Computed values

When silver metagermanate (space group Imm2) is calculated with r²SCAN, the formation energy is -0.89 eV/atom.

We ran r²SCAN on Ti2Sb (space group Pnma) and found that its formation energy is -0.53 eV/atom.

We ran MS-PBEl on ScTi3P2 (space group I4mm) and found that its formation energy is -1.08 eV/atom.

When PdAu2AgIn2 (space group R3m) is calculated with PET-OMat-S (machine-learned potential), the formation energy is -0.14 eV/atom.

We ran revTPSS on BaHSeBr (space group P63mc) and found that its formation energy is -1.38 eV/atom.

When CoCuAl4O8 (space group F-43m) is calculated with GGA-PBEsol, the formation energy is -2.36 eV/atom.

When AlGa2N2P (space group P3m1) is calculated with MACE-MPA-0 (machine-learned potential), the formation energy is -0.56 eV/atom.

When Pb3Si3N8 (space group P-6) is calculated with PET-OMAD-S (machine-learned potential), the formation energy is 0.03 eV/atom.

We ran mBEEF on Au3Ag7 (space group C2/m) (remark: doubtful: it includes the strain energy of another functional's geometry) and found that its formation energy is -0.06 eV/atom.

We ran PET-OMAD-S (machine-learned potential) on MgZn6S7 (space group R3m) and found that its formation energy is -0.91 eV/atom.

When Hf3Ni4Zn2 (space group C2/m) is calculated with vdW-DF2 (remark: doubtful: it includes the strain energy of another functional's geometry), the formation energy is -0.37 eV/atom.

We ran SCAN on Rh4Ni2In2BC (space group I4/mmm) (remark: doubtful: it includes the strain energy of another functional's geometry) and found that its formation energy is -0.26 eV/atom.

When C3H3BrN2S3 (space group P21/m) is calculated with r2SCAN+D3(BJ)+SOC, the formation energy is 0.11 eV/atom.

When red copper oxide (space group Imma) is calculated with r²SCAN, the formation energy is -0.39 eV/atom. In experiments on Cu2O (cuprite, Pn-3m), the formation enthalpy is -168.6 kJ/mol, or -0.5825 eV/atom (298 K).

We ran DFT-LDA on Cd3Zn5S6Te2 (space group P3m1) (remark: doubtful: it includes the strain energy of another functional's geometry) and found that its formation energy is -0.65 eV/atom.

We ran HSE06+D3(BJ) on C5H4Cl2OS2 (space group C2/c) and found that its formation energy is -0.23 eV/atom.

When W5AlN6 (space group P3m1) is calculated with MACE-MPA-0 (machine-learned potential), the formation energy is -0.34 eV/atom.

When MoRuCo (space group P21/m) is calculated with RPA@r2SCAN (remark: doubtful: it includes the strain energy of another functional's geometry), the formation energy is 0.09 eV/atom.

We ran PET-OMat-S (machine-learned potential) on Sc3CoPb3Ge2 (space group P-62m) and found that its formation energy is -0.22 eV/atom.

We ran PET-MAD-S 1.6 (machine-learned potential) on NaInBiH (space group P63mc) and found that its formation energy is -0.21 eV/atom.

When C4H6N6S3 (space group C2/c) is calculated with DFT-LDA (remark: doubtful: it includes the strain energy of another functional's geometry), the formation energy is -0.14 eV/atom.

When MoPd3Si5 (space group P3m1) is calculated with r2SCAN+rVV10, the formation energy is -0.07 eV/atom.

We ran rev-vdW-DF2 on BaPb5 (space group P6/mmm) and found that its formation energy is -0.26 eV/atom.

When ScTi2Mn3 (space group P4/mmm) is calculated with MS-B86bl (remark: doubtful: it includes the strain energy of another functional's geometry), the formation energy is -0.06 eV/atom.

When TaRh (space group R-3m) is calculated with GGA-PBEsol, the formation energy is -0.20 eV/atom.

When NaCrSe2 (space group R-3m) is calculated with r²SCAN, the formation energy is -1.11 eV/atom.

When TiIr4Cu (space group F-43m) is calculated with MACE-MPA-0 (machine-learned potential), the formation energy is 0.00 eV/atom.

We ran r²SCAN on AgCdAlTe3 (space group Cm) and found that its formation energy is -0.46 eV/atom.

We ran TM on MgFe2B2 (space group I4/mmm) (remark: not the ground state) and found that its formation energy is -0.18 eV/atom.

When TiAu3 (space group Pmmn) is calculated with r²SCAN, the formation energy is -0.36 eV/atom.

We ran HSE on Ir2NbGe2 (space group I4/mmm) and found that its formation energy is -0.21 eV/atom.

We ran r²SCAN on terbium oxide selenide (space group I4/mmm) and found that its formation energy is -3.36 eV/atom.